Computed values

compound; symmetry; system; theory; remark; initial-state ΔE_B(O 1s), defective minus perfect crystal, for a single atom 3.3 Å from the defect centre (lower signed value of 2 site types there) [eV]; O 1s BE shift vs. defect-free bulk in the initial-state approximation (single atom 3.3 Å from the defect centre, higher-valued of 2 environments at this distance) [eV]
InGaZnO4; P2/m; Al on Ga's site next to Li on Zn's site, Ga and Zn ordered in rows, charge -1; r2SCAN; such values missed their lab check; -0.79; -0.57